Simulation summary

* sodium calcium bismuth selenide NaCaBiSe3 (Cm, monoclinic), gap: HSE06, wavelength: 1550, thickness: 500: r2SCAN+rVV10 computed Kane energy parameter of the lowest vertical band-to-band transition 4.95 eV